Simulation summary

non-crystalline InGaZnO<sub>4</sub> formed by cooling at 3 kelvin per picosecond, In atom (bonded to 5 O; 3.18 Å from the defect) at an O vacancy holding one H (charge -1; as H on metal; the missing O was bonded to 2 In and 1 Ga; nearest metals Ga at 1.7 Å, In at 1.8 Å, In at 2.2 Å, Ga at 3.3 Å and Zn at 3.5 Å)
functional: r2SCAN meta-GGA
remark: not checked against measurements; a learned potential made the glass; it may ionize in a larger cell; metals trap two of the electrons, and in HSE06 such forms are almost never as stable as charge +1; without the cell's charged background, about 0.2 eV higher per unit of positive charge; with the core hole its sign may differ
In 1s XPS binding energy shift (initial-state approximation) referenced to the mean of all In sites in the defect-free film: -0.32 eV
defect-induced initial-state shift in the In 1s binding energy of the same atom: -0.07 eV

amorphous InGaZnO_x (In/Ga/Zn molar ratio 2/1/1), In atom (neighbours O at 2.08, 2.12, 2.18, 2.30, 2.31 and 2.36 Å; nearest metal Ga at 3.01 Å; 2.6 Å from the defect) at interstitial H (charge +1; as a hydroxyl; nearest metals In at 2.6 Å, In at 2.8 Å, Ga at 2.8 Å, In at 2.9 Å and Ga at 3.1 Å)
functional: r2SCAN meta-GGA
remark: not checked against measurements; a learned potential made the glass; without the cell's charged background, about 0.2 eV higher per unit of positive charge; with the core hole its sign may differ
In 1s XPS binding energy shift (initial-state approximation) referenced to the mean of all In sites in the defect-free film: 0.64 eV
defect-induced initial-state shift in the In 1s binding energy of the same atom: 0.45 eV

amorphous ternary oxide containing indium and zinc in a mole ratio of 1 to 2, In atom (bonded to 6 O; 3.70 Å from the defect) at interstitial H (charge -1; as H on metal; nearest metals Zn at 1.6 Å, In at 2.0 Å, Zn at 2.3 Å, Zn at 2.8 Å and In at 3.3 Å)
functional: r2SCAN meta-GGA
remark: not checked against measurements; a learned potential made the glass; usually not the lowest form at this charge; without the cell's charged background, about 0.2 eV higher per unit of positive charge; with the core hole its sign may differ
In 1s XPS binding energy shift (initial-state approximation) referenced to the mean of all In sites in the defect-free film: -0.08 eV
defect-induced initial-state shift in the In 1s binding energy of the same atom: -0.25 eV

amorphous In<sub>2</sub>O<sub>3</sub>, In atom (bonded to 5 O; 3.54 Å from the defect) at an O vacancy (charge +2; the missing O was bonded to 4 In; nearest metals In at 2.0 Å, In at 2.4 Å, In at 2.5 Å, In at 2.7 Å and In at 3.2 Å)
functional: r2SCAN meta-GGA
remark: not checked against measurements; a learned potential made the glass; includes a lasting rearrangement of the glass; without the cell's charged background, about 0.2 eV higher per unit of positive charge; with the core hole its sign may differ
In 1s XPS binding energy shift (initial-state approximation) referenced to the mean of all In sites in the defect-free film: -0.22 eV
defect-induced initial-state shift in the In 1s binding energy of the same atom: -0.11 eV

amorphous In-Ga oxide (In:Ga = 1:1), In atom (bonded to 6 O; to 5 O without the defect; 2.53 Å from the defect) at interstitial H (charge -1; as a hydroxyl; nearest metals In at 2.4 Å, Ga at 2.5 Å, In at 2.5 Å, In at 2.7 Å and Ga at 3.0 Å)
functional: r2SCAN meta-GGA
remark: not checked against measurements; a learned potential made the glass; metals trap two of the electrons, and in HSE06 such forms are almost never as stable as charge +1; includes a lasting rearrangement of the glass; without the cell's charged background, about 0.2 eV higher per unit of positive charge; with the core hole its sign may differ
In 1s XPS binding energy shift (initial-state approximation) referenced to the mean of all In sites in the defect-free film: -0.39 eV
defect-induced initial-state shift in the In 1s binding energy of the same atom: -0.25 eV

amorphous In-Zn oxide (In:Zn = 1:1), In atom (bonded to 5 O; to 6 O without the defect; 3.31 Å from the defect) at interstitial H (charge +1; as a hydroxyl; nearest metals In at 2.6 Å, Zn at 2.6 Å, In at 2.7 Å, In at 2.9 Å and In at 3.0 Å)
functional: r2SCAN meta-GGA
remark: not checked against measurements; a learned potential made the glass; includes a lasting rearrangement of the glass; without the cell's charged background, about 0.2 eV higher per unit of positive charge; with the core hole its sign may differ
In 1s XPS binding energy shift (initial-state approximation) referenced to the mean of all In sites in the defect-free film: 0.23 eV
defect-induced initial-state shift in the In 1s binding energy of the same atom: 0.20 eV

amorphous InGaZnO_x (In/Ga/Zn molar ratio 1/1/2), In atom (bonded to 5 O; 3.79 Å from the defect) at an O vacancy holding one H (charge +1; as H on metal; the missing O was bonded to 1 Ga and 2 Zn; nearest metals Zn at 1.7 Å, Zn at 1.8 Å, Ga at 2.6 Å, Zn at 3.1 Å and Ga at 3.2 Å)
functional: r2SCAN meta-GGA
remark: not checked against measurements; a learned potential made the glass; without the cell's charged background, about 0.2 eV higher per unit of positive charge; with the core hole its sign may differ
In 1s XPS binding energy shift (initial-state approximation) referenced to the mean of all In sites in the defect-free film: 0.00 eV
defect-induced initial-state shift in the In 1s binding energy of the same atom: 0.05 eV

amorphous InGaZnO_x (In/Ga/Zn molar ratio 4/2/3), In atom (bonded to 4 O; to 5 O without the defect; 2.22 Å from the defect) at an O vacancy (charge +2; the missing O was bonded to 1 In, 1 Ga and 1 Zn; nearest metals Zn at 2.2 Å, In at 2.2 Å, Ga at 2.3 Å, Zn at 3.3 Å and In at 3.4 Å)
functional: r2SCAN meta-GGA
remark: not checked against measurements; a learned potential made the glass; without the cell's charged background, about 0.2 eV higher per unit of positive charge; with the core hole its sign may differ
In 1s XPS binding energy shift (initial-state approximation) referenced to the mean of all In sites in the defect-free film: 0.31 eV
defect-induced initial-state shift in the In 1s binding energy of the same atom: 0.51 eV